wurtzite GaN [P63mc], interstitial Mo, charge +2, spin 1, about Cs symmetry, nucleus: Ga with 4 N at 1.93 to 1.96 Å, 3.88 Å from the atom with the most spin; DD-PBE0 on HSE06 geometries; quadrupole coupling eQVzz/h of ⁶⁹Ga: 5.21 MHz; net spin on the atom (in its Voronoi cell): 0.014 electrons